SnCO₄ (I4̄) was studied in MACE-MPA-0+D3(BJ) (machine-learned potential) (remark: without LO-TO splitting), where its highest phonon wavenumber at q = 0 (without LO–TO splitting) equals 916 cm^-1.